Computed values

At the HSE06-D3(BJ)//r²SCAN+rVV10 with a ωB97M-V cluster correction level, the etch step (*O)3Si(NH2) + HF(g) → (*O)3SiF + NH3(g) (HF replacing NH2) on NH2-terminated α-cristobalite SiO2(101) at 4.9 NH2 nm⁻² (cell area 1.63 nm²) (remark: not checked against measurements; the surface is metastable, as it has a lower form) shows an initial-state adsorption energy E_ad (negative for binding) of -0.61 eV, a ΣE(isolated products) − ΣE(isolated reactants) of -0.65 eV, a reaction energy before product desorption (relative to isolated reactants) of -1.02 eV and a desorption energy of the gas-phase product of 0.37 eV.